Relaxed structures from a DFT study of Ru(dmbd)(CO)3 adsorbed on Ru(10-15) precovered with 5.9 O per nm²

They can include metastable forms and reference structures, such as a clean host or a free molecule. Learned potentials proposed many of the starting structures, and made any amorphous part.

A slab (C9H10O13Ru101), relaxed in rev-vdW-DF2 with the first 50 atoms held:
133
Lattice="14.2115 0 0 -6.4626 11.9131 0 0 0 27.5" pbc="T T F"
Ru 7.378 0.919 6
Ru 6.086 3.301 6
Ru 4.793 5.684 6
Ru 3.501 8.067 6
Ru 2.208 10.449 6
Ru 0.273 0.148 6.134
Ru -1.02 2.53 6.134
Ru -2.312 4.913 6.134
Ru -3.605 7.296 6.134
Ru -4.897 9.678 6.134
Ru 4.793 1.058 6.803
Ru 3.501 3.441 6.803
Ru 2.208 5.824 6.803
Ru 0.916 8.206 6.803
Ru -0.377 10.589 6.803
Ru 11.899 0.287 6.937
Ru 10.607 2.67 6.937
Ru 9.314 5.053 6.937
Ru 8.022 7.435 6.937
Ru 6.729 9.818 6.937
Ru 2.208 1.198 7.607
Ru 0.916 3.581 7.607
Ru -0.377 5.963 7.607
Ru -1.669 8.346 7.607
Ru -2.962 10.729 7.607
Ru 9.314 0.427 7.741
Ru 8.022 2.81 7.741
Ru 6.729 5.192 7.741
Ru 5.437 7.575 7.741
Ru 4.144 9.957 7.741
Ru -0.377 1.338 8.41
Ru -1.669 3.72 8.41
Ru -2.962 6.103 8.41
Ru -4.254 8.485 8.41
Ru -5.547 10.868 8.41
Ru 6.729 0.567 8.544
Ru 5.437 2.949 8.544
Ru 4.144 5.332 8.544
Ru 2.852 7.714 8.544
Ru 1.559 10.097 8.544
Ru 11.25 1.477 9.214
Ru 9.957 3.86 9.214
Ru 8.665 6.242 9.214
Ru 7.372 8.625 9.214
Ru 6.08 11.008 9.214
Ru 4.144 0.706 9.348
Ru 2.852 3.089 9.348
Ru 1.559 5.471 9.348
Ru 0.267 7.854 9.348
Ru -1.026 10.237 9.348
Ru 8.644 1.607 9.982
Ru 7.396 4.019 10.04
Ru 6.083 6.389 10.029
Ru 4.788 8.773 10.008
Ru 3.499 11.169 10.014
Ru 1.556 0.842 10.091
Ru -1.014 5.609 10.122
Ru -2.316 7.994 10.104
Ru -3.606 10.364 10.127
Ru 0.284 3.221 10.167
Ru 6.065 1.75 10.832
Ru 4.776 4.147 10.818
Ru 3.485 6.503 10.8
Ru 2.187 8.902 10.783
Ru 0.886 11.297 10.804
Ru 11.9 3.372 10.908
Ru 9.296 8.108 10.94
Ru 8.002 10.513 10.947
Ru 13.146 0.965 10.951
Ru 10.577 5.738 10.969
Ru 3.526 1.922 11.647
Ru 2.179 4.292 11.627
Ru 0.902 6.639 11.614
Ru -0.407 9.042 11.618
Ru -1.667 11.397 11.611
Ru 9.325 3.552 11.741
Ru 6.695 8.293 11.708
Ru 10.637 1.131 11.773
Ru 7.985 5.896 11.84
Ru 5.338 10.623 11.831
Ru -1.678 6.836 12.297
Ru -2.985 9.165 12.322
Ru 0.888 1.997 12.443
Ru -0.329 4.475 12.367
Ru -4.256 11.478 12.361
Ru 7.957 1.222 12.516
Ru 6.686 3.625 12.504
Ru 5.375 6.077 12.511
Ru 4.095 8.457 12.479
Ru 2.84 10.716 12.492
Ru 11.317 4.63 13.144
Ru 8.739 9.393 13.081
O 9.585 2.138 13.178
Ru 12.599 2.215 13.154
Ru 10.045 6.948 13.242
Ru 7.35 11.66 13.174
O 2.554 1.276 13.28
Ru 1.513 8.526 13.338
Ru 5.519 1.43 13.363
Ru 4.185 3.864 13.359
Ru 2.849 6.197 13.357
Ru 0.31 10.936 13.36
O 4.434 10.137 13.607
C 7.561 5.353 13.887
O -0.066 1.426 14.146
O -1.237 3.999 14.061
Ru 7.312 7.305 14.15
C 7.2 9.336 14.419
O 7.541 4.266 14.453
O 6.013 0.159 14.708
O 4.749 2.585 14.678
O 3.341 4.912 14.704
O 1.898 7.212 14.674
O 0.602 9.583 14.67
H -1.34 6.99 15.012
O 6.77 10.286 15.03
C 10.56 5.681 15.078
H -1.93 8.658 15.187
C -3.482 7.104 15.331
C 5.765 7.153 15.259
H -2.745 5.114 15.352
H 9.649 5.182 15.415
C -2.077 7.626 15.534
H -3.714 9.874 15.497
C 9.606 7.885 15.778
O 4.943 7.142 16.065
C 8.34 7.301 16.137
C -4.356 9.313 16.191
H -5.287 9.87 16.348
H 8.34 6.245 16.418
H -1.813 7.602 16.608
H 7.751 7.915 16.824
H -3.826 9.288 17.161

A slab (O10Ru100), relaxed in rev-vdW-DF2 with the first 50 atoms held:
110
Lattice="14.2115 0 0 -6.4626 11.9131 0 0 0 27.5" pbc="T T F"
Ru 7.378 0.919 6
Ru 6.086 3.301 6
Ru 4.793 5.684 6
Ru 3.501 8.067 6
Ru 2.208 10.449 6
Ru 0.273 0.148 6.134
Ru -1.02 2.53 6.134
Ru -2.312 4.913 6.134
Ru -3.605 7.296 6.134
Ru -4.897 9.678 6.134
Ru 4.793 1.058 6.803
Ru 3.501 3.441 6.803
Ru 2.208 5.824 6.803
Ru 0.916 8.206 6.803
Ru -0.377 10.589 6.803
Ru 11.899 0.287 6.937
Ru 10.607 2.67 6.937
Ru 9.314 5.053 6.937
Ru 8.022 7.435 6.937
Ru 6.729 9.818 6.937
Ru 2.208 1.198 7.607
Ru 0.916 3.581 7.607
Ru -0.377 5.963 7.607
Ru -1.669 8.346 7.607
Ru -2.962 10.729 7.607
Ru 9.314 0.427 7.741
Ru 8.022 2.81 7.741
Ru 6.729 5.192 7.741
Ru 5.437 7.575 7.741
Ru 4.144 9.957 7.741
Ru -0.377 1.338 8.41
Ru -1.669 3.72 8.41
Ru -2.962 6.103 8.41
Ru -4.254 8.485 8.41
Ru -5.547 10.868 8.41
Ru 6.729 0.567 8.544
Ru 5.437 2.949 8.544
Ru 4.144 5.332 8.544
Ru 2.852 7.714 8.544
Ru 1.559 10.097 8.544
Ru 11.25 1.477 9.214
Ru 9.957 3.86 9.214
Ru 8.665 6.242 9.214
Ru 7.372 8.625 9.214
Ru 6.08 11.008 9.214
Ru 4.144 0.706 9.348
Ru 2.852 3.089 9.348
Ru 1.559 5.471 9.348
Ru 0.267 7.854 9.348
Ru -1.026 10.237 9.348
Ru 8.67 1.618 10.007
Ru 7.383 4.014 10.024
Ru 6.064 6.377 9.986
Ru 4.801 8.766 10.003
Ru 3.505 11.151 10.001
Ru 1.572 0.855 10.136
Ru 0.271 3.233 10.141
Ru -1.003 5.613 10.141
Ru -2.307 7.996 10.138
Ru -3.594 10.38 10.132
Ru 6.093 1.74 10.793
Ru 4.764 4.131 10.835
Ru 3.505 6.531 10.796
Ru 2.203 8.909 10.791
Ru 0.906 11.297 10.796
Ru 13.165 0.968 10.929
Ru 11.884 3.37 10.926
Ru 10.57 5.741 10.935
Ru 9.309 8.136 10.932
Ru 7.993 10.493 10.931
Ru 3.465 1.887 11.612
Ru 2.173 4.236 11.614
Ru -0.432 9.032 11.595
Ru 10.573 1.106 11.749
Ru 9.286 3.494 11.746
Ru 0.884 6.653 11.657
Ru 5.405 10.634 11.747
Ru -1.691 11.419 11.668
Ru 8.053 5.86 11.777
Ru 6.71 8.31 11.786
Ru 0.964 2.062 12.359
Ru -0.319 4.443 12.366
Ru -1.63 6.827 12.364
Ru -2.901 9.212 12.361
Ru 2.859 10.846 12.438
Ru -4.218 11.594 12.361
Ru 7.977 1.243 12.487
Ru 6.7 3.604 12.462
Ru 5.4 5.98 12.511
Ru 4.033 8.426 12.553
Ru 12.512 2.166 13.128
Ru 11.239 4.565 13.142
Ru 7.37 11.692 13.14
O 7.007 6.866 13.19
Ru 10.012 6.95 13.151
Ru 8.698 9.368 13.151
Ru 5.507 1.371 13.289
Ru 2.871 6.282 13.313
Ru 1.628 8.507 13.309
Ru 0.285 10.994 13.287
Ru 4.15 3.858 13.383
O -0.033 1.535 14.008
O -1.313 3.903 14.013
O -3.86 8.702 14.036
O -2.555 6.293 14.056
O -5.165 11.108 14.054
O 3.285 7.991 14.375
O 0.678 9.698 14.529
O 4.689 2.394 14.574
O 3.318 4.99 14.641
